Relaxed structures from a DFT study of these cases:
- a 2-atom Mn cluster on θ-TaN(0001), with a full layer of NH in the places of the next N
- a single Mn adatom on θ-TaN(0001), with a full layer of NH in the places of the next N
- a 3-atom Mn cluster on θ-TaN(0001), with a full layer of NH in the places of the next N
- a 4-atom Mn cluster on θ-TaN(0001), with a full layer of NH in the places of the next N
- a 5-atom Mn cluster on θ-TaN(0001), with a full layer of NH in the places of the next N
- a 6-atom Mn cluster on θ-TaN(0001), with a full layer of NH in the places of the next N

They can include metastable forms and reference structures, such as a clean host or a free molecule. Learned potentials proposed many of the starting structures, and made any amorphous part.

A slab (H12Mn6N48Ta48, net moment 11.6 μB), relaxed in r2SCAN+rVV10 with the first 36 atoms held:
114
Lattice="10.1499 0 0 -5.0749 8.79 0 0 0 29.4" pbc="T T F"
Ta 0 0 2
Ta 5.075 0 2
Ta 2.537 1.465 2
Ta 7.612 1.465 2
Ta 0 2.93 2
Ta 5.075 2.93 2
Ta -2.538 4.395 2
Ta 2.537 4.395 2
Ta 0 5.86 2
Ta 5.075 5.86 2
Ta -2.538 7.325 2
Ta 2.537 7.325 2
N 3.383 0 3.44
N 8.458 0 3.44
N 0.846 1.465 3.44
N 5.921 1.465 3.44
N -1.692 2.93 3.44
N 3.383 2.93 3.44
N 0.846 4.395 3.44
N 5.921 4.395 3.44
N -1.692 5.86 3.44
N 3.383 5.86 3.44
N -4.229 7.325 3.44
N 0.846 7.325 3.44
Ta 0 0 4.88
Ta 5.075 0 4.88
Ta 2.537 1.465 4.88
Ta 7.612 1.465 4.88
Ta 0 2.93 4.88
Ta 5.075 2.93 4.88
Ta -2.538 4.395 4.88
Ta 2.537 4.395 4.88
Ta 0 5.86 4.88
Ta 5.075 5.86 4.88
Ta -2.538 7.325 4.88
Ta 2.537 7.325 4.88
N 3.383 0 6.317
N 8.458 0 6.317
N 0.845 1.465 6.317
N 5.92 1.465 6.317
N -1.692 2.93 6.317
N 3.383 2.93 6.317
N 0.846 4.395 6.317
N 5.92 4.395 6.317
N -1.692 5.859 6.316
N 3.383 5.86 6.317
N -4.229 7.325 6.317
N 0.846 7.325 6.318
Ta 0 0.001 7.771
Ta 2.538 1.466 7.769
Ta 7.611 1.465 7.769
Ta 0.001 2.931 7.766
Ta 5.075 2.929 7.77
Ta 2.538 4.396 7.771
Ta 7.611 4.393 7.764
Ta -0.003 5.858 7.767
Ta 5.075 5.861 7.766
Ta -2.538 7.321 7.767
Ta 2.538 7.326 7.769
Ta -0.001 8.788 7.768
N 8.458 0.009 9.186
N 0.839 1.474 9.186
N 5.917 1.46 9.187
N -1.691 2.935 9.186
N 3.391 2.934 9.187
N 0.845 4.4 9.185
N 5.925 4.398 9.188
N -1.703 5.842 9.18
N 3.395 5.859 9.187
N -4.225 7.327 9.186
N 0.84 7.32 9.184
N -1.694 8.783 9.184
Ta 0.001 0.005 10.648
Ta 7.604 1.444 10.644
Ta 2.536 1.47 10.644
Ta 0.015 2.936 10.635
Ta 5.06 2.913 10.646
Ta -2.537 4.396 10.628
Ta 2.541 4.399 10.648
Ta 0.015 5.878 10.64
Ta 5.072 5.875 10.638
Ta -2.531 7.348 10.639
Ta 2.542 7.327 10.643
Ta -0.009 8.775 10.649
N 0.845 1.467 11.896
N 3.371 2.937 11.892
N 3.384 5.861 11.896
N 0.849 7.32 11.891
N -1.699 8.789 11.891
N 3.393 8.784 11.892
N 5.943 1.502 12.005
N 8.496 2.856 12.048
N 0.765 4.428 12.007
N -4.16 7.27 12.009
N 5.838 4.39 12.053
H -1.136 2.193 12.642
H 5.026 4.499 12.675
H 5.627 0.949 12.805
H 1.387 4.418 12.817
H -4.481 7.807 12.817
H 3.296 0.016 12.901
H 0.91 1.52 12.908
H 3.385 2.87 12.905
H 3.388 5.949 12.908
H 0.902 7.261 12.901
H 3.322 8.769 12.905
Mn -1.023 4.548 12.971
Mn -3.146 5.781 12.967
Mn 6.793 2.972 13.228
N -1.543 6.104 13.949
H -1.036 6.982 14.001
Mn 8.325 2.43 15.239
Mn -2.215 4.918 15.288
Mn 5.684 3.785 15.392

A slab (H12Mn6N48Ta48, net moment 4 μB), relaxed in RPBE with the first 36 atoms held:
114
Lattice="10.1499 0 0 -5.0749 8.79 0 0 0 29.4" pbc="T T F"
Ta 0 0 2
Ta 5.075 0 2
Ta 2.537 1.465 2
Ta 7.612 1.465 2
Ta 0 2.93 2
Ta 5.075 2.93 2
Ta -2.538 4.395 2
Ta 2.537 4.395 2
Ta 0 5.86 2
Ta 5.075 5.86 2
Ta -2.538 7.325 2
Ta 2.537 7.325 2
N 3.383 0 3.44
N 8.458 0 3.44
N 0.846 1.465 3.44
N 5.921 1.465 3.44
N -1.692 2.93 3.44
N 3.383 2.93 3.44
N 0.846 4.395 3.44
N 5.921 4.395 3.44
N -1.692 5.86 3.44
N 3.383 5.86 3.44
N -4.229 7.325 3.44
N 0.846 7.325 3.44
Ta 0 0 4.88
Ta 5.075 0 4.88
Ta 2.537 1.465 4.88
Ta 7.612 1.465 4.88
Ta 0 2.93 4.88
Ta 5.075 2.93 4.88
Ta -2.538 4.395 4.88
Ta 2.537 4.395 4.88
Ta 0 5.86 4.88
Ta 5.075 5.86 4.88
Ta -2.538 7.325 4.88
Ta 2.537 7.325 4.88
N 8.459 0.001 6.338
N 0.844 1.465 6.338
N 5.922 1.467 6.343
N -1.69 2.926 6.337
N 3.384 2.932 6.338
N 0.843 4.395 6.343
N 5.916 4.395 6.337
N -1.689 5.864 6.338
N 3.384 5.859 6.338
N -4.227 7.322 6.343
N 0.844 7.325 6.339
N -1.691 8.788 6.339
Ta 5.077 0.004 7.815
Ta 2.537 1.465 7.806
Ta 7.616 1.463 7.818
Ta 0 2.926 7.818
Ta 5.071 2.933 7.817
Ta 2.532 4.396 7.814
Ta 7.611 4.394 7.782
Ta -0.001 5.864 7.82
Ta 5.072 5.859 7.818
Ta -2.534 7.327 7.82
Ta 2.537 7.325 7.807
Ta -5.072 8.785 7.814
N 8.468 0.009 9.245
N 0.834 1.46 9.244
N 3.386 2.944 9.245
N 8.463 2.918 9.231
N 5.907 4.393 9.231
N 3.385 5.848 9.245
N -1.687 5.869 9.231
N 0.833 7.332 9.247
N -1.68 8.782 9.246
N 5.929 1.48 9.269
N 0.825 4.399 9.269
N -4.216 7.309 9.268
Ta -2.53 4.409 10.581
Ta 5.094 0.033 10.725
Ta 2.538 1.467 10.687
Ta 2.497 4.395 10.723
Ta 2.538 7.327 10.689
Ta 5.094 8.755 10.723
Ta 7.638 1.457 10.785
Ta -0.007 2.897 10.785
Ta 5.054 2.948 10.785
Ta 5.049 5.838 10.784
Ta -0.007 5.893 10.803
Ta -2.505 7.336 10.802
N 3.394 0.077 11.979
N 0.898 1.418 11.971
N 3.319 2.906 11.972
N 3.317 5.882 11.973
N 0.906 7.374 11.979
N 3.395 8.724 11.973
N 5.942 1.502 12.121
N 0.812 4.391 12.112
N 5.934 7.295 12.109
N -1.435 2.496 12.523
N 5.415 4.401 12.524
N -1.419 6.333 12.659
Mn -1.169 4.405 12.826
Mn -3.216 5.59 12.821
Mn 6.936 3.229 12.891
H 3.32 0.158 12.991
H 0.994 1.436 12.984
H 3.304 2.82 12.987
H 3.302 5.971 12.987
H 1.019 7.356 12.991
H 3.332 8.679 12.989
H 5.732 1.136 13.053
H 9.123 1.747 13.093
H 1.194 4.391 13.061
H 4.556 4.375 13.085
H -0.958 7.132 13.112
H 5.744 7.621 13.06
Mn -1.818 5.663 14.74
Mn -1.705 3.225 14.996
Mn 6.134 4.584 14.982
